DFT results

formula, space group, system, method, result
Rb₂PoI₆, No. 87, -, SG4, low-frequency dielectric constant 10.5
Mg₂ScPd₃, No. 123, "+3% uniaxial strain along [110], other dimensions held", sX-LDA, DOS within ~0.2 eV of E_F 0.386 states/eV per atom
K₂NaSbO₄, No. 82, -, r²SCAN+D3(BJ), calculated band-gap energy 3.43 eV
KNa₂Au₃SbP, No. 160, -, HSE, lowest Γ-point phonon frequency excluding acoustic modes (imaginary reported as negative) 35.01 cm-1